## ZnV4S8 in F-43m
r²SCAN results
magnetic moment: 0.46 μB per atom

## La2CoCuGa intermetallic in P21/m
r²SCAN results
electron occupation of the 5d subshell per lanthanum atom: 2.3
centre of gravity of the occupied La 5d states with respect to the Fermi energy: -1.77 eV
electron occupation of the 4f subshell per lanthanum atom: 0.2
centre of gravity of the occupied La 4f states with respect to the Fermi energy: -1.40 eV
electron occupation of the 3d subshell per cobalt atom: 7.8
centre of gravity of the occupied Co 3d states with respect to the Fermi energy: -2.14 eV

## Ti4Mn3Pt intermetallic in Pmmm
r²SCAN results
avg. Bader charge (Ti): 1.25 e
avg. Bader charge (Mn): -1.02 e
avg. Bader charge (Pt): -1.95 e

## C13H19NO2 in Cc
r2SCAN+rVV10 results
⟨V_Bader⟩(C): 8.8 Å3
⟨V_Bader⟩(H): 6.0 Å3
⟨V_Bader⟩(O): 16.9 Å3
⟨V_Bader⟩(N): 9.8 Å3

## Cu4AgZn8 intermetallic in I4/mmm
r²SCAN results
interband contribution to ε2 at 3 eV: 9.7
interband contribution to ε2 at 5 eV: 4.4

## barium ruthenium oxide (BaRu3O9) in P21/m
r²SCAN results
logarithmic volume derivative of the magnetic moment: 0.63
bulk modulus of elasticity: 103 GPa

## Ba2CmO4 in Pbam
r²SCAN results
nearest-neighbour distance d(Cm–O): 2.10 Å
first-neighbor distance r(Ba–O): 2.63 Å

## TaRu3 intermetallic in Imm2
r²SCAN results
remark: metallic, and in good metals electrons carry most of the heat
K/G: 2.10
longitudinal sound velocity: 5.92 km s⁻¹
shear sound velocity: 3.19 km s⁻¹
mean sound velocity vm: 3.56 km s⁻¹
Debye temp.: 435 K
minimum lattice thermal conductivity: 1.2 W/m·K

## Nb2V4Ge3C3 in C2/c
r²SCAN results
first-neighbor distance r(V–C): 2.04 Å
first-neighbor distance r(Nb–C): 2.16 Å
first-neighbor distance r(V–Ge): 2.63 Å

## Hf4RhIr2 in R-3m, 193Ir Mössbauer spectrum
r²SCAN results
Ir Mössbauer shift δ (w.r.t. Ir metal): 2.28 mm/s

## yttrium palladium silicide (Y3Pd7Si4) in C2/m
r²SCAN results
⟨V_Bader⟩(Y): 14.4 Å3
⟨V_Bader⟩(Pd): 19.2 Å3
⟨V_Bader⟩(Si): 15.2 Å3

## Y2IrGa in P21/m
r²SCAN results
remark: metallic, and in good metals electrons carry most of the heat
electronic thermal conductivity from the Wiedemann–Franz law at room temperature: 10 W/m·K
K/G: 4.05
longitudinal sound velocity: 3.77 km s⁻¹
shear sound velocity: 1.63 km s⁻¹
mean sound velocity vm: 1.84 km s⁻¹
Debye temp.: 194 K
minimum lattice thermal conductivity: 0.49 W/m·K

## PdTe4 in Pmna
r2SCAN+rVV10 results
remark: metallic, and in good metals electrons carry most of the heat
K/G: 3.70
longitudinal sound velocity: 2.78 km s⁻¹
shear sound velocity: 1.24 km s⁻¹
mean sound velocity vm: 1.40 km s⁻¹
Debye temp.: 137 K
minimum lattice thermal conductivity: 0.32 W/m·K

## Y6ScMg5 intermetallic in Immm
r²SCAN results
PDOS(EF) of yttrium 4d orbitals per eV per atom of Y: 1.46
PDOS(EF) of scandium 3d orbitals per eV per atom of Sc: 1.32

## barium fluoride phosphate in P63/m
r²SCAN results
energy offset between the first and second valence bands: 0.00 eV

## C2H7N3O3 in Pna21
r2SCAN+rVV10 results
shear modulus: 11.8 GPa
E: 30.7 GPa
ν: 0.31
crystallographic density Dx: 1.68 g/cm³
bulk modulus of elasticity: 21.8 GPa
universal elastic anisotropy (AU): 1.7